Computed values

Task: estimate the mBEEF result for rhombohedral BiCd₂O₆Sc [R3].
Answer: hole mass (harmonic mean over directions) 2.708 m_e

Q: What does r2SCAN meta-GGA give for orthorhombic Mg₂N₃P [Cmc2₁] (uniaxially strained by +0.5% along [001])?
A: The energy relative to the unstrained cell is 0.127 meV/atom and the uniaxial stress, positive in tension is 0.754 GPa.